First-principles data

When ScYTe (P4/nmm) is calculated with optB88-vdW, the calculated band gap is 0.00 eV.
When Bi6Ca4O13 (Amm2) is calculated with r2SCAN meta-GGA, the wavenumber of the lowest-lying optical phonon at the Brillouin zone centre (negative if imaginary) is 44.19 cm⁻¹, the relative permittivity ε_r (electronic contribution, averaged over directions) is 4.985 and the direction-averaged n(0) is 2.233.
We ran HSE06 hybrid DFT on AgGaSO5 (C2/c) (on the lattice of AgInSO5) and found that its calculated E_g (direct) is 3.196 eV.
We ran MEAM (force field) on Al3Fe4 (I4/mmm) and found that its wavenumber of the lowest-lying optical phonon at the Brillouin zone centre (negative if imaginary) is 100.9 cm⁻¹.